Calculated properties

formula, symmetry, system, method, result, measured
potassium trithiostannate, Cmcm, -, r2SCAN+rVV10, formation energy -1.1 eV/atom, -
BaAcTe4, P4mm, -, r2SCAN+rVV10, calculated band gap 0.0 eV, -
PrBiO3, Pnma, -, r²SCAN, static dielectric constant 27, -
BaSn2I6, R-3m, -, r2SCAN+rVV10, density-of-states mass of the electrons 0.58 mₑ; electron mass in the lightest direction 0.29 mₑ; electron mass in the heaviest direction 14.96 mₑ; electrons' distance to the next band at their edge 0.12 eV; density-of-states mass of the holes 2.75 mₑ; hole mass in the lightest direction 1.05 mₑ, -
Cd2Ge3O8, C2/m, -, r²SCAN, formation energy -1.7 eV/atom, -
BaTiO3, I-43m, -, r²SCAN, density 5.97 g/cm³; energy above competing phases -37 meV/atom; cohesive energy 6.45 eV/atom, BaTiO3 (P4mm): density = 6.017 g/cm³ (theoretical (fully dense) density)
W2B7, P321, -, r²SCAN, density 9.41 g/cm³; energy above competing phases 256 meV/atom; cohesive energy 6.61 eV/atom; states at Fermi level 0.19 per eV per atom, -
IrTeI, C2/m, temperature: 300, Boltzmann equation in r2SCAN+rVV10, mean lattice thermal conductivity at 300 K by the Boltzmann equation in r2SCAN 10.19 W/(m K), -
ScMg2Ga2Al5, Cmmm, -, r²SCAN, volume 18 Å³/atom, -
LiZn2Ge, Fm-3m, -, r²SCAN, width of the hyperbolic range of photon energy 0.00 eV; chroma C* 2; lightness L* 90; redness a* -2; yellowness b* 0.00; least plasma energy over polarisations 7.93 eV, -
CaCd2As2, P-3m1, -, "r2SCAN, of the electrons alone, at long wavelengths", refractive index 3.410; birefringence 0.106, -
Li3IrB2C2, R-3m, -, r²SCAN, magnetic moment 0.0 μB/atom, -